{"compound": "CdHgZn2S4", "space_group": "R3m", "method": "DD-RSH-CAM+SOC", "calculated smallest direct gap [eV]": 2.123}